Formula	Space group	System	Functional	Result
tetragonal TaNb$_4$Fe$_4$Ge$_4$	I4/m	(210)-oriented surface	r2SCAN	workfunction 4.23 eV
Al3CrO6	P321	-	r2SCAN+U	shear modulus 151 GPa; Young's modulus 375 GPa
tetragonal Mg$_4$SnO$_5$	I4	-	r2SCAN+rVV10	crystallographic density D$_x$ 4.31 g/cm3; energy relative to competing phases 235 meV per atom; cohesion energy 4.98 eV per atom
orthorhombic Mo$_3$PN$_4$	Pnma	-	r2SCAN+rVV10	net spin moment 0.00 μB/atom
thortveitite-type cobalt(II) pyroarsenate	-	-	r2SCAN+U	crystallographic density D$_x$ 4.80 g/cm3; energy relative to competing phases 22 meV per atom
tetragonal Ti$_4$MnIn$_3$	P4/mmm	-	r2SCAN	shear modulus 46 GPa; Young's modulus 119 GPa
hexagonal Zr$_3$Re$_3$Si$_2$B	P$\bar{6}$2m	-	r2SCAN	computed VBM–CBM gap 0.00 eV
orthorhombic KAg(NO$_3$)F	P2$_1$2$_1$2$_1$	-	r2SCAN	shear modulus 7 GPa; Young's modulus 20 GPa
orthorhombic cobalt ditelluride	Pnnm	-	r2SCAN	shear modulus 45 GPa; Young's modulus 113 GPa
monoclinic ZnNi$_2$GeO$_5$	C2	-	r2SCAN+U	crystallographic density D$_x$ 6.14 g/cm3; energy relative to competing phases 43 meV per atom
triclinic Cu$_2$Mo$_2$O$_5$	P$\bar{1}$	-	r2SCAN	mean atomic volume 11.5 Å³ per atom
half-Heusler LiInGe	F$\bar{4}$3m	(331)-oriented surface	r2SCAN	specific surface energy 0.71 J/m^2
MgZnS2	I-42d	(103) surface	r2SCAN+rVV10	specific surface energy 0.86 J/m^2
tetragonal Ba$_4$CaGe	P4/nmm	-	r2SCAN	maximum local magnetic moment 0.10 Bohr magnetons; magnetisation μ$_{0M}$ 0.00 T; absolute DOS spin polarization at E$_F$ 0.00 %
monoclinic AlVSiBO$_6$	P2$_1$/c	-	r2SCAN+U	shear modulus 126 GPa; Young's modulus 313 GPa
orthorhombic Rb$_2$CdOF$_2$	Immm	-	r2SCAN+rVV10	crystallographic density D$_x$ 4.77 g/cm3; cohesion energy 3.45 eV per atom
triclinic Al$_2$CO$_5$	P$\bar{1}$	-	r2SCAN+rVV10	mean atomic volume 10.6 Å³ per atom
Pd2InSi	P21/m	-	the learned potential PET-MAD, at its own relaxed structure and not DFT's	mean atomic volume of the MLFF-optimized structure 17.15 Å³ per atom; formation energy from a machine learning potential at its own optimized geometries -0.536 eV per atom; MLIP energy above competing phases (MLIP-relaxed structures) 50 meV per atom
cubic BeAlB	F$\bar{4}$3m	-	HSE06	computed VBM–CBM gap 0.24 eV
hexagonal Ti$_2$Cu$_3$Al	P6$_3$/mmc	(21$\bar{3}$0)-oriented surface	r2SCAN	specific surface energy 2.07 J/m^2
tetragonal LiCoRuO$_4$	P4$_1$22	-	r2SCAN+U	mean atomic volume 10.5 Å³ per atom
Th2TeS	P63/mmc	compare: mixture	LDA against the same mixture relaxed again	E(compound) − E(competing-phase mixture) in DFT-LDA 41 meV per atom
monoclinic VOSe	P2$_1$/m	-	r2SCAN+rVV10	mean atomic volume 16.6 Å³ per atom
orthorhombic Co$_4$Rh$_5$Pt	C222$_1$	-	r2SCAN	crystallographic density D$_x$ 12.08 g/cm3; energy relative to competing phases 17 meV per atom; cohesion energy 5.21 eV per atom; DOS(E$_F$) 0.68 per eV per atom
Ru3AlSb4	P2/m	-	r2SCAN+rVV10	crystallographic density D$_x$ 8.83 g/cm3; energy relative to competing phases 30 meV per atom; cohesion energy 4.74 eV per atom; DOS(E$_F$) 0.21 per eV per atom
monoclinic CuMgGe$_3$N$_5$	Cc	-	r2SCAN	crystallographic density D$_x$ 5.49 g/cm3; energy relative to competing phases 70 meV per atom; cohesion energy 4.42 eV per atom
tetragonal YO$_2$	I4/mmm	-	r2SCAN	net spin moment 0.00 μB/atom
monoclinic MoMnC	P2/m	-	r2SCAN	crystallographic density D$_x$ 7.76 g/cm3; energy relative to competing phases 12 meV per atom; cohesion energy 5.60 eV per atom; DOS(E$_F$) 0.39 per eV per atom
Sn2NbSiS6	R-3m	-	r2SCAN+rVV10	mean atomic volume 22.5 Å³ per atom
tetragonal Mg$_9$N$_2$Te$_6$	I4$_1$/amd	-	the learned potential PET-MAD, at its own relaxed structure and not DFT's	mean atomic volume of the MLFF-optimized structure 26.69 Å³ per atom; formation energy from a machine learning potential at its own optimized geometries -0.892 eV per atom; MLIP energy above competing phases (MLIP-relaxed structures) 145 meV per atom
rhombohedral Ni$_3$TlBiS$_2$	R$\bar{3}$m	-	r2SCAN	crystallographic density D$_x$ 8.78 g/cm3; cohesion energy 3.76 eV per atom; DOS(E$_F$) 0.584 per eV per atom
triclinic GeTeS	P$\bar{1}$	-	r2SCAN+rVV10	formation enthalpy -0.22 eV per atom